Calculated properties

Zn occupying a Cu site at the coincidence-site-lattice Σ5 (310)[001] symmetric tilt boundary in θ-CuAl2, most stable site, one solute atom per 0.91 nm²; DFT (r2SCAN); distance from the Zn solute to the nearest Cu atom: 2.33 Å; distance from the Zn solute to the nearest Al atom: 2.48 Å; atoms-in-molecules (AIM) charge of the Zn solute atom: -1.29 e; Zn solute Voronoi volume: 13.4 Å^3